Computed values

- SiGeO4 in C2221: HSE06 hybrid DFT (remark: doubtful: it includes the strain energy of another functional's geometry) energy of mixing from SiO2 and GeO2 in the P41212 structure 10.52 meV/atom